First-principles data

Compound  Symmetry  System  Theory  Result
RbY2Au4 intermetallic  I4/mmm  (001) face  DFT-r2SCAN  surface energy 0.32 J/m2
cerium boride (CeB)  Cmcm  spin polarisation off  DFT-r2SCAN  density 6.49 g/cm³; cohesive energy 5.41 eV/atom; states at Fermi level 1.731 per eV per atom
Sr3Pd2 intermetallic  P63/mmc  -  DFT-r2SCAN  density 4.94 g/cm³; cohesive energy 3.20 eV/atom; states at Fermi level 0.272 per eV per atom
Na7Be8MnSiO32As7  C2  -  DFT-r2SCAN  formation energy -2.15 eV/atom